Calculated properties

Crystal & Space group & System & Theory & Remark & Result \\
\hline
ordered MgMnS1.5Se0.5 & Cm, #8 & +3% uniaxial strain along [001], other dimensions held & DFT-HSE06 & - & largest local magnetic moment (spin contribution) 4.490 μ_B; strain energy Es 5.948 meV per atom; σ (uniaxial, tension positive) 2.760 GPa \\
MgMn4Se2Te3 & I-4m2, #119 & spins alternating (110) planes & DFT-r2SCAN & - & largest local magnetic moment (spin contribution) 4.351 μ_B; total energy relative to the ferromagnetically initialized calculation -102.8 meV per Mn atom \\
NpNi2 & R-3m, #166 & +1.5% uniaxial strain along [0001] & DFT-r2SCAN & doubtful: the result may have an error that comes from the set-up or the analysis & largest local magnetic moment (spin contribution) 3.332 μ_B \\
Ba3Cr2O8 (barium chromate(V)) & R-3m, #166 & +2.25% biaxial strain in the (10-10) plane, other dimensions held & MS-PBEl & doubtful: the cells may differ in a second way, such as a distortion that only some of them made, so their differences needn't come from the stated change & largest local magnetic moment (spin contribution) 0.899 μ_B \\